Computed values

3-atom Cu cluster on TiN(111), with a full layer of O in the places of the next N, and H on one O in three, unreacted with the surface
functional: r2SCAN+rVV10
remark: this method missed its lab check; an idealized termination
energy of the heaped or upright form less the flat-lying form: -0.85 eV